First-principles data

| Formula | Space group | Case | Theory | Result |
|---|---|---|---|---|
| YIrSi3 | #107 | - | PBEsol + spin-orbit coupling | ħΩ_p 3.9 eV; Fermi velocity vF (rms) 0.61 ×10⁶ m/s; spin-summed Fermi-level DOS 0.26 per eV per atom; λep 0.38; electron–phonon transport coupling constant λtr 0.37; phonon energy ħω where cumulative λtr(ω) reaches λtr/2 17 meV |
| LiBa2B5O10 | #11 | at 600 K | r²SCAN | lattice thermal conductivity κL of an individual 100 nm crystallite along the a axis 1.9 W/m·K; lattice thermal conductivity along the b axis within a single 100 nm grain 0.88 W/m·K; grain-interior phonon thermal conductivity parallel to c at 100 nm grain size 0.98 W/m·K |